First-principles data

hP12-B₂W by LDA → N(E) within ~0.4 eV of EF 0.281 states/eV per atom
tetragonal PPbSeY in P4/mmm, #123, neutral phosphorus-on-selenium antisite defect, 32 atoms/cell by GGA-PBE → N(E) within ~0.4 eV of EF 0.149 states/eV per atom
orthorhombic AsNb₃P₂ in Imm2, #44, lead dopant on an arsenic site (site 2 of 2), 16.7% Pb doping by LAK → N(E) within ~0.4 eV of EF 0.266 states/eV per atom
trigonal CGe₄Si₃ in P3m1, #156 by r²SCAN → N(E) within ~0.4 eV of EF 0.089 states/eV per atom
orthorhombic OPd₂Se in Fmmm, #69 by r²SCAN (remark: doubtful) → N(E) within ~0.4 eV of EF 0.319 states/eV per atom
trigonal NW in P3m1, #156, neutral nitrogen-site vacancy, 36 atoms/cell by r2SCAN+D3(BJ) → N(E) within ~0.4 eV of EF 0.624 states/eV per atom
WRe2O9 in P4/mmm, N substituting for O (site 1 of 4), 11.1% N by GGA-PBE (remark: doubtful) → N(E) within ~0.4 eV of EF 0.171 states/eV per atom
Sn2Si3C4Ge in Cm by WC → N(E) within ~0.4 eV of EF 0.097 states/eV per atom
monoclinic Ag₃Cu₃Sn₂ in Pm, #6, cadmium dopant on a silver site (site 1 of 3), 8.33% Cd doping by PBE+D3(BJ) → N(E) within ~0.4 eV of EF 0.252 states/eV per atom
monoclinic AlTi in C2/m, #12, niobium dopant on a titanium site, sublattice concentration 1/18 by r²SCAN → N(E) within ~0.4 eV of EF 0.618 states/eV per atom
tetragonal AlGeNa in P4/nmm, #129, hafnium dopant on a sodium site, 25% Hf doping by TPSS → N(E) within ~0.4 eV of EF 0.438 states/eV per atom
hexagonal Hf₃N₈Nb₄Zr in P6̄m2, #187 by GGA-PBEsol → N(E) within ~0.4 eV of EF 0.356 states/eV per atom, mixing energy relative to HfNbN₂ and ZrNbN₂ in the P6̄m2 structure 0.093 meV atom⁻¹
orthorhombic Mo₂Si₈TaTi in C222, #21 by LAK → N(E) within ~0.4 eV of EF 0.325 states/eV per atom
orthorhombic Ag₃In₄ in Amm2, #38, cadmium dopant on an indium site (11-fold site), 6.25% Cd doping by GGA-PBEsol → N(E) within ~0.4 eV of EF 0.330 states/eV per atom
rhombohedral Co₃NiSi₄ in R3, #146, neutral nickel-site vacancy, 32 atoms/cell by r²SCAN → N(E) within ~0.4 eV of EF 0.333 states/eV per atom
trigonal C₃NbTaTi in P3m1, #156, neutral nitrogen interstitial, 24 atoms/cell by GGA-PBEsol → N(E) within ~0.4 eV of EF 0.302 states/eV per atom